Calculated properties

Crystal & Symmetry & Case & Functional & Result \\
\hline
Ta4FeZn & P4/mcc & neutral Fe-on-Zn antisite, 24-atom cell & r2SCAN & density of states within about 0.4 eV of the Fermi level 1.001 states/eV per atom \\
YScCSe & R3m & - & HISS & computed band gap 1.08 eV \\
CaMnCl₄ & P2/m & ultrathin sheet, 1L & HSE06 & electron affinity 2.85 eV \\
ScSbO₄ (001) surface & P2₁/c & film 5.3 angstroms in thickness & SCAN+rVV10 & computed smallest direct gap 2.721 eV \\